Computed values

At the ωB97M-V//ωB97X-D3(BJ) level, gaseous C2H6 (name: ethane) shows a C 2p share of the orbital emptied by vertical ionization of 52 %, a H 1s share of the orbital emptied by vertical ionization of 47 % and a root-mean-square radius of the orbital emptied by vertical ionization of 1.5 Å.
According to ωB97M-V//ωB97X-D3(BJ), gaseous tBu (name: tert-butyl radical) has a C 2p share of the orbital emptied by vertical ionization of 72 %, a H 1s share of the orbital emptied by vertical ionization of 26 % and a root-mean-square radius of the orbital emptied by vertical ionization of 1.6 Å.
At the ωB97M-V//ωB97X-D3(BJ) level, gaseous Y(tBu)Cl2 (name: (tert-butyl)dichloroyttrium) shows a C 2p share of the orbital emptied by vertical ionization of 60 %, a H 1s share of the orbital emptied by vertical ionization of 16 %, a Y 4d share of the orbital emptied by vertical ionization of 11 %, a share of the orbital emptied by vertical ionization that lies outside the free atoms' occupied shells of 5 % and a root-mean-square radius of the orbital emptied by vertical ionization of 1.7 Å.
According to ωB97M-V//ωB97X-D3(BJ), gaseous CCl (name: chloromethylidyne radical) has a C 2p share of the orbital emptied by vertical ionization of 75 %, a Cl 3p share of the orbital emptied by vertical ionization of 20 %, a share of the orbital emptied by vertical ionization that lies outside the free atoms' occupied shells of 4 % and a root-mean-square radius of the orbital emptied by vertical ionization of 1.3 Å.